Calculated properties

HISS gives a Si dangling bond (backed by three O) with added NH2 near the interface of SiO2 on Si0.75Ge0.25(001) strained to Si (3.6 Å into the a-SiO2 from interface 2) (remark: one site in one model; the site was built around H, so may be tight; a lower structure may be missing; not checked against measurements) a binding energy (positive if bound) relative to a free NH2 radical, charge 0 before and after of 5.08 eV, an energy released on binding a free NH2 radical, EF at the VBM of Si0.75Ge0.25 of 5.07 eV, a binding energy of NH2 relative to the free radical (positive = bound), Fermi energy at the Si0.75Ge0.25 gap centre of 5.08 eV and an Eb (positive = bound) vs. free NH2 radical, EF = E_CBM of Si0.75Ge0.25 of 5.08 eV.